Computed values

Crystal  Symmetry  Case  Functional  Remark  Result
Sb6SeTe8  -  neutral Te vacancy (site 2 of 4) in a sheet, 30-atom simulation cell  HSE12  -  calculated widest gap in the density of states around EF 1.104 eV; calculated electronic gap between occupied and empty levels 1.104 eV
cubic magnesium platinum palladium germanide (MgPtPdGe)  F-43m, no. 216  (110) facet, 6.6 Å thin film  r2SCAN  -  mean nearest-neighbour distance 2.626 Å; z_max − z_min of the slab's atomic positions 4.870 Å; minimum nearest-neighbour distance 2.552 Å
monoclinic Sr3CaPt2Cu2Al8  Cm, no. 8  -  r²SCAN+SOC  doubtful: it includes the strain energy of another functional's geometry  E_f -0.61 eV per atom
orthorhombic palladium telluride (PdTe4)  Pmna, no. 53  substitutional P on the Te site (4-fold site), sublattice concentration 1/32  r²SCAN+SOC  doubtful: it includes the strain energy of another functional's geometry  substitution energy 0.52 eV